Crystal, Space group, Functional, Energy of formation [eV/atom]
BaBi2O4, Fd-3m, MACE-MPA-0 (machine-learned potential), -1.77